Within r2SCAN meta-GGA, MoSTe (space group P63mc) is found to have a calculated band gap of 0.46 eV.